1. LiAgAl2TeSe3 in Cm: DFT-PBEsol (remark: doubtful) orientationally averaged electronic relative permittivity ε$_{r}$,∞ 6.523, n$_{∞}$ (orientational average) 2.554
2. cubic Ba$_{4}$Zr$_{3}$PbO$_{12}$ in No. 229, -1.6% [111] uniaxial strain: r2SCANh theoretical minimum direct band gap 3.905 eV, strain energy per atom 2.709 meV per atom, uniaxial stress (tension positive) -3.643 GPa